With r2SCAN, we obtain for rhombohedral ordered In0.5Ga0.5Bi(11-20) in #166 (8.5-Å-thick slab) (remark: doubtful: it includes the strain energy of another functional's geometry) a γ_surf of 0.42 J/m^2.
With revTPSS, we obtain for the (010) surface of In3PSb2 in Imm2 (6.7 Å film) (remark: doubtful: it includes the strain energy of another functional's geometry) a γ_surf of 0.43 J/m^2.
With PBE, we obtain for gamma-CuI(110) in #216 (10.6-Å-thick slab) (remark: doubtful: it includes the strain energy of another functional's geometry) a γ_surf of 0.12 J/m^2.
Calculations on monoclinic ordered Al0.5Ga0.5P0.5As0.25Sb0.25(010) in #8 (8.0-Å-thick slab) with PBEsol yield a γ_surf of 0.69 J/m^2.
Calculations on trigonal InAl2(10-10) in #164 (15.9-Å-thick slab) with PBEsol yield a γ_surf of 0.44 J/m^2.
With PBEsol, we obtain for monoclinic ordered In0.5Ga0.5As(010) in #8 (10.4-Å-thick slab) a γ_surf of 0.59 J/m^2.
With non-SCC DFTB (tight binding), we obtain for the (101) surface of α-cristobalite SiO2 in P41212 (8.0 Å film) a γ_surf of 1.12 J/m^2. As measured, SiO2 (amorphous) has a mean surface energy of 0.259 J/m² (296 K, surface enthalpy, dried precipitated silica gel, heat of solution calorimetry).
Calculations on PbCl2-type CaF2(010) (3.6-Å-thick slab) with PBE (remark: doubtful: it includes the strain energy of another functional's geometry) yield a γ_surf of 0.27 J/m^2. In the lab, CaF2 (Fm-3m) shows a surface energy of 0.45 J/m² (experimental).
With PBE, we obtain for face-centered cubic Ag(001) (10.3-Å-thick slab) (remark: doubtful: it includes the strain energy of another functional's geometry) a γ_surf of 0.78 J/m^2. When Ag (Fm-3m) is measured, the mean surface energy is 1.14 J/m² (crystal-vapour).
Calculations on trigonal Sc2InN3(10-10) in #164 (8.4-Å-thick slab) with r2SCAN (remark: doubtful: it includes the strain energy of another functional's geometry) yield a γ_surf of 3.11 J/m^2.
Calculations on orthorhombic ordered W0.75Mo0.25(010) in #65 (4.5-Å-thick slab) with PET-OMat-S (machine-learned potential) yield a γ_surf of 2.93 J/m^2.
Calculations on the (11-20) surface of YCoO3 in R-3c (8.0 Å film) with PBEsol yield a γ_surf of 1.34 J/m^2.
Calculations on the (0001) face of sapphire (Al2O3) (8.7-Å-thick slab) with LDA (remark: doubtful: it includes the strain energy of another functional's geometry) yield a γ_surf of 2.18 J/m^2. Experiment gives Al2O3 (R-3c) a mean surface energy of 1 J/m² (from equilibrium with liquid nickel, sessile drop).
With LDA, we obtain for monoclinic Ni3Sn4(110) in #12 (7.8-Å-thick slab) (remark: doubtful: it includes the strain energy of another functional's geometry) a γ_surf of 1.36 J/m^2.
Calculations on the (11-20) surface of Pb5S4Se in R-3m (8.6 Å film) with PET-MAD-S 1.6 (machine-learned potential) yield a γ_surf of 0.28 J/m^2.
Calculations on rhombohedral ordered Mg0.5Cd0.25Zn0.25S(11-20) in #166 (9.2-Å-thick slab) with LAK (remark: doubtful: it includes the strain energy of another functional's geometry) yield a γ_surf of 0.76 J/m^2.
With LDA, we obtain for monoclinic ordered W0.5Mo0.5Si2(100) in #12 (7.8-Å-thick slab) a γ_surf of 2.70 J/m^2.
With PBE, we obtain for the (10-10) surface of TiPdGe in P-62m (3.8 Å film) a γ_surf of 1.59 J/m^2.
Calculations on monoclinic ZnSnO3(100) in #12 (18.9-Å-thick slab) with LAK (remark: doubtful: it includes the strain energy of another functional's geometry) yield a γ_surf of 0.85 J/m^2.
Calculations on tetragonal BaCuCoAs2(100) in #119 (8.3-Å-thick slab) with PBE yield a γ_surf of 0.60 J/m^2.
With PBE+D3(BJ), we obtain for the (11-20) surface of InGa4Sb5 in R3m (8.9 Å film) (remark: doubtful: it includes the strain energy of another functional's geometry) a γ_surf of 0.61 J/m^2.
Calculations on orthorhombic Ti2HfCN2(010) in #44 (6.5-Å-thick slab) with SevenNet-0 (machine-learned potential) yield a γ_surf of 1.56 J/m^2.
Calculations on the (100) surface of KCu3S2 in C2/m (6.6 Å film) with BLYP (remark: doubtful: it includes the strain energy of another functional's geometry) yield a γ_surf of 0.30 J/m^2.
With PBEsol, we obtain for rhombohedral Pt2Cu3(10-11) in #166 (6.9-Å-thick slab) a γ_surf of 2.10 J/m^2.
Calculations on rhombohedral ZnZrO3(11-20) in #161 (10.6-Å-thick slab) with PBEsol yield a γ_surf of 1.33 J/m^2.
With PET-OMat-S (machine-learned potential), we obtain for orthorhombic Si5C(100) in #44 (3.5-Å-thick slab) a γ_surf of 1.04 J/m^2.
Calculations on trigonal ordered CdS0.5Se0.5(11-20) in #156 (8.6-Å-thick slab) with LDA (remark: doubtful: it includes the strain energy of another functional's geometry) yield a γ_surf of 0.43 J/m^2.
Calculations on trigonal RhCo2(10-10) in #164 (8.9-Å-thick slab) with SevenNet-0 (machine-learned potential) yield a γ_surf of 1.87 J/m^2.
With SevenNet-l3i5 (machine-learned potential), we obtain for trigonal ordered Cd0.5Zn0.5Se0.5Te0.5(11-20) in #156 (6.4-Å-thick slab) a γ_surf of 0.14 J/m^2.
Calculations on the (11-20) surface of KNO3 in R3m (8.3 Å film) with SevenNet-0 (machine-learned potential) yield a γ_surf of 0.21 J/m^2.
Calculations on the (100) surface of Bi2O2S in I4/mmm (7.6 Å film) with PBE+D3(BJ) (remark: doubtful: it includes the strain energy of another functional's geometry) yield a γ_surf of 0.77 J/m^2.
Calculations on monoclinic ordered GeS0.2Se0.4Te0.4(010) in #8 (4.0-Å-thick slab) with LDA (remark: doubtful: it includes the strain energy of another functional's geometry) yield a γ_surf of 0.43 J/m^2.